Calculated properties

Within r2SCAN, RbLaCu2O4 in P4/mmm is found to have a site magnetic moment (max.) of 0.46 μ_B, a net magnetization of 0.00 T and an energy of the lowest non-ferromagnetic order relative to the ferromagnetic state of -33 meV per magnetic atom.
Within r2SCAN, KV3Sb5 in P6/mmm is found to have a site magnetic moment (max.) of 1.23 μ_B and an absolute DOS spin polarization at EF of 33 %.